compound; space group; system; method; result
open-framework elemental silicon (Si24); -; uniaxial ε_[010] = +1.6%, ε_⊥ = 0; BEEF-vdW; "strain-induced change in total energy 3.225 meV/atom; uniaxial stress σ (positive in tension) 2.969 GPa"
Ge3SeSnTe3; Pm, no. 6; -1.5% biaxial strain parallel to (001), zero out-of-plane strain; rVV10; "strain-induced change in total energy 3.175 meV/atom; avg. in-plane stress (+ = tension) -1.171 GPa"
Al4GaPSb4; R3m, no. 160; +1% (0001) biaxial strain; MACE-MPA-0 (machine-learned potential); "strain-induced change in total energy 1.944 meV/atom; avg. in-plane stress (+ = tension) 1.107 GPa"
HfN2OZr; I4mm, no. 107; +1.5% uniaxial strain parallel to [110]; MACE-MPA-0 (machine-learned potential); "strain-induced change in total energy 2.398 meV/atom; uniaxial stress σ (positive in tension) 2.881 GPa"
zinc-blende CdS; F-43m; -0.5% uniaxial strain along [001]; r²SCAN; "strain-induced change in total energy 0.085 meV/atom; uniaxial stress σ (positive in tension) -0.127 GPa"
HfO4Sn; C2/c, no. 15; +1.5% (100) biaxial strain; GGA-PBEsol; "strain-induced change in total energy 6.284 meV/atom; avg. in-plane stress (+ = tension) 5.789 GPa"
2H-tungsten(IV) sulfide; P6_3/mmc, no. 194; shear strain of +6.75% between the [0001] and [1-100] directions; rev-vdW-DF2; "strain-induced change in total energy 3.633 meV/atom; shear stress σ_s 0.607 GPa"
HfO6ScTa; P4_2nm, no. 102; +1.5% uniaxial strain parallel to [100]; GGA-PBEsol; "strain-induced change in total energy 1.120 meV/atom; uniaxial stress σ (positive in tension) 2.026 GPa"
Bi2S3SbSc6; C2/m, no. 12; +1.6% uniaxial strain parallel to [010]; MACE-MPA-0 (machine-learned potential); "strain-induced change in total energy 1.279 meV/atom; uniaxial stress σ (positive in tension) 1.191 GPa"
AlAs2Ga3Sb2; R3m, no. 160; uniaxial ε_[1-100] = +2%, ε_⊥ = 0; r²SCAN; "strain-induced change in total energy 3.568 meV/atom; uniaxial stress σ (positive in tension) 2.184 GPa"
Na2PdH6; Fm-3m; +3% uniaxial strain along [001]; GGA-PBEsol; "strain-induced change in total energy 1.034 meV/atom; uniaxial stress σ (positive in tension) 1.062 GPa"
bismuth tungsten oxide (Bi2WO6); Aea2, no. 41; -1.5% uniaxial strain parallel to [010]; r²SCAN; "strain-induced change in total energy 0.841 meV/atom; uniaxial stress σ (positive in tension) -1.275 GPa"
Au4Pt; I4/m, no. 87; +1.5% biaxial strain parallel to (100), zero out-of-plane strain; PET-OMAD-S (machine-learned potential); "strain-induced change in total energy 8.387 meV/atom; avg. in-plane stress (+ = tension) 5.273 GPa"
lithium hexachlorohafnate (Li2HfCl6); R-3, no. 148; uniaxial ε_[11-20] = -3%, ε_⊥ = 0; optB88-vdW; "strain-induced change in total energy 3.508 meV/atom; uniaxial stress σ (positive in tension) -1.789 GPa"
ordered Si0.25Ge0.75; R3m, no. 160; +1.5% (0001) biaxial strain; GGA-PBEsol; "strain-induced change in total energy 5.393 meV/atom; avg. in-plane stress (+ = tension) 2.542 GPa"
stannite-type AZTS; -; +1% (110) biaxial strain; r²SCAN; "strain-induced change in total energy 1.509 meV/atom; avg. in-plane stress (+ = tension) 1.057 GPa"